Computed values

According to HISS, substitutional N at the O site in amorphous InGaZnO4 (at an O site originally bonded to Ga at 1.89 Å, Zn at 2.02 Å, In at 2.18 Å) (remark: a learned potential made the glass; not checked against measurements, and a related check on crystals missed; a single hole may be bound too weakly; one site in one model) has an effective correlation energy U of 0.75 eV.